{"formula": "Hf8 N5", "sg": "P-4m2, #115", "case": "uniaxially strained by +3.6% along [001]", "xc": "DFT-PBEsol", "remark": "doubtful", "E(ε) − E(0) [meV atom⁻¹]": 16.10}
{"formula": "ordered Mg0.25Zn0.75O", "sg": "P3m1, #156", "case": "(0001) plane strained biaxially by +2.4%", "xc": "PET-OMAD-S+D3(BJ) (machine-learned potential)", "E(ε) − E(0) [meV atom⁻¹]": 7.869, "⟨σ∥⟩ (tension positive) [GPa]": 4.328}
{"formula": "cubic diamond (C)", "case": "(001) plane strained biaxially by -1.5%", "xc": "AIREBO (force field)", "E(ε) − E(0) [meV atom⁻¹]": 9.903, "⟨σ∥⟩ (tension positive) [GPa]": -19.30}
{"formula": "Ag2 Nb1 O6 Ta1", "sg": "R3, #146", "case": "(0001) plane strained biaxially by +1.5%", "xc": "MACE-MPA-0 (machine-learned potential)", "E(ε) − E(0) [meV atom⁻¹]": 3.813, "⟨σ∥⟩ (tension positive) [GPa]": 3.111}
{"formula": "La1 O6 Sc2 Y1", "sg": "I-42m, #121", "case": "(110) plane strained biaxially by +0.5%", "xc": "MACE-MPA-0 (machine-learned potential)", "E(ε) − E(0) [meV atom⁻¹]": 0.701, "⟨σ∥⟩ (tension positive) [GPa]": 1.719}
{"formula": "Al3 As2 Sb1", "sg": "P3m1, #156", "case": "ε = +1.5% along [0001], all other strain components zero", "xc": "PET-MAD-S 1.6 (machine-learned potential)", "E(ε) − E(0) [meV atom⁻¹]": 2.198, "longitudinal stress in uniaxial tension (+) or compression (−) [GPa]": 1.858}
{"formula": "ordered Ga1.5Al0.5O3", "sg": "Cm, #8", "case": "under +1.5% shear between [100] and [010]", "xc": "GFN1-xTB (tight binding)", "E(ε) − E(0) [meV atom⁻¹]": 0.600, "tangential stress [GPa]": 1.164}
{"formula": "Al2 Ga1 In1 N4", "sg": "I-4, #82", "case": "uniaxially strained by -1.2% along [100]", "xc": "PET-MAD-S 1.6 (machine-learned potential)", "E(ε) − E(0) [meV atom⁻¹]": 0.908, "longitudinal stress in uniaxial tension (+) or compression (−) [GPa]": -1.985}
{"formula": "ordered Sn0.5Ge0.5O2", "sg": "Cmmm, #65", "case": "uniaxially strained by +1.2% along [010]", "xc": "PBE+D3", "E(ε) − E(0) [meV atom⁻¹]": 1.716, "longitudinal stress in uniaxial tension (+) or compression (−) [GPa]": 4.011}
{"formula": "cubic LaTiO3", "sg": "Pm-3m, #221", "case": "(001) plane strained biaxially by -2.4%", "xc": "PET-MAD-S 1.6 (machine-learned potential)", "E(ε) − E(0) [meV atom⁻¹]": 17.27, "⟨σ∥⟩ (tension positive) [GPa]": -10.02}
{"formula": "ordered Hf0.5Zr0.5O2", "sg": "P-4m2, #115", "case": "(001) plane strained biaxially by +1.5%", "xc": "SevenNet-0 (machine-learned potential)", "E(ε) − E(0) [meV atom⁻¹]": 8.439, "⟨σ∥⟩ (tension positive) [GPa]": 7.760}
{"formula": "Nb1 O4 W1", "sg": "Cmmm, #65", "case": "(001) plane strained biaxially by -1.2%", "xc": "PET-MAD-S 1.6 (machine-learned potential)", "E(ε) − E(0) [meV atom⁻¹]": 5.974, "⟨σ∥⟩ (tension positive) [GPa]": -6.873}
{"formula": "ordered In2S1.5Se1.5", "sg": "R32, #155", "case": "(10-10) plane strained biaxially by -2.4%", "xc": "PET-MAD-S 1.6 (machine-learned potential)", "E(ε) − E(0) [meV atom⁻¹]": 8.184, "⟨σ∥⟩ (tension positive) [GPa]": -2.295}
{"formula": "TaNbN2", "sg": "Imm2", "case": "-1.5% biaxial strain in the (001) plane", "xc": "DFT-PBEsol", "E(ε) − E(0) [meV atom⁻¹]": 13.66, "⟨σ∥⟩ (tension positive) [GPa]": -13.56}
{"formula": "γ-Cu5Zn8", "case": "(001) plane strained biaxially by -0.5%", "xc": "PET-OMat-S (machine-learned potential)", "E(ε) − E(0) [meV atom⁻¹]": 0.375, "⟨σ∥⟩ (tension positive) [GPa]": -0.887}
{"formula": "ordered Sn0.5Ge0.25Si0.25", "sg": "R3m, #160", "case": "uniaxially strained by -1% along [0001]", "xc": "GFN1-xTB (tight binding)", "E(ε) − E(0) [meV atom⁻¹]": 0.727, "longitudinal stress in uniaxial tension (+) or compression (−) [GPa]": -0.746}